The (111) surface of L12 Pd3Fe (space group Pm-3m) (11.0 Å film) was studied in PBEsol, where its maximum local spin moment equals 3.274 μ_B.
Within PBEsol, a neutral aluminum-site vacancy (V$_{\mathrm{Al}}$) (site 3 of 3) in ordered Ga$_{0.5}$Al$_{0.5}$Sb (space group P3m1) (36-site supercell) is found to have a maximum local spin moment of 0.086 μ_B.
Within LDA, a neutral oxygen-site vacancy (V$_{\mathrm{O}}$) (6-fold site) in K1 Nb1 O3 (space group Pm) (30-site supercell) is found to have a maximum local spin moment of 0.000 μ_B.
Within PBEsol, Eu1 P2 Zn2 (space group P$\bar{3}$m1) is found to have a maximum local spin moment of 6.676 μ_B.